learned potential, on a structure that it relaxed and DFT didn't predicts that GeRh3Zn2(10-12) (P-3m1) has an E_ads(CO) from MLIP relaxation of -1.73 eV.